Simulation summary

Task: estimate the r2SCAN result for cubic PtLaSb (F-43m).
Answer: theoretical density 9.45 g/cm3 and formation energy with respect to competing phases 40 meV atom⁻¹

Task: estimate the r²SCAN+U result for CsMoBr3 (C2/c).
Answer: theoretical density 4.30 g/cm3 and formation energy with respect to competing phases 101 meV atom⁻¹

Experiment gives AgBiSe2 (P-3m1) a density of 7.95 g/cm³ (300 K, X-ray density).
Q: What does r²SCAN+rVV10 give for monoclinic silver bismuth diselenide (P21/m)?
A: The theoretical density is 7.40 g/cm3, the formation energy with respect to competing phases is 51 meV atom⁻¹ and the E_coh is 3.06 eV per atom.

Task: estimate the PBE result for hexagonal Al2Fe3Ti2 (P6/mmm).
Answer: theoretical density 5.52 g/cm3, formation energy with respect to competing phases 193 meV atom⁻¹, E_coh 4.85 eV per atom and electronic DOS g(EF) 0.76 per eV per atom

Task: estimate the r2SCAN result for orthorhombic W5LuB4 (Pmmm) (no spin).
Answer: theoretical density 15.68 g/cm3, E_coh 7.27 eV per atom and electronic DOS g(EF) 0.26 per eV per atom

Task: estimate the r²SCAN+U result for rhombohedral Tc2MnCaO6 (R3).
Answer: theoretical density 5.62 g/cm3 and formation energy with respect to competing phases 38 meV atom⁻¹

Task: estimate the r2SCAN result for CaAgP (Pnma).
Answer: theoretical density 4.96 g/cm3, formation energy with respect to competing phases 12 meV atom⁻¹ and E_coh 3.64 eV per atom

Measurements on TlReO4 (phase not stated) find a density of 6.89 g/cm³.
Task: estimate the r2SCAN result for tetragonal thallium(I) perrhenate (I41/amd).
Answer: theoretical density 6.59 g/cm3 and E_coh 5.08 eV per atom

Q: What does r2SCAN give for orthorhombic ScCrO4H2 (Fdd2)?
A: The theoretical density is 3.96 g/cm3, the formation energy with respect to competing phases is 41 meV atom⁻¹ and the E_coh is 5.28 eV per atom.

Task: estimate the r²SCAN+rVV10 result for tetragonal CuLa3O5Cl (P4/nmm).
Answer: theoretical density 6.30 g/cm3, formation energy with respect to competing phases 4 meV atom⁻¹ and E_coh 6.36 eV per atom

Task: estimate the r2SCAN result for hexagonal Be3Y2CaSi3 (P-62m).
Answer: theoretical density 3.37 g/cm3, formation energy with respect to competing phases 23 meV atom⁻¹, E_coh 4.56 eV per atom and electronic DOS g(EF) 0.35 per eV per atom

Q: What does r²SCAN+U give for rhombohedral HfFe3Sr4O12 (R-3)?
A: The theoretical density is 6.12 g/cm3 and the formation energy with respect to competing phases is 27 meV atom⁻¹.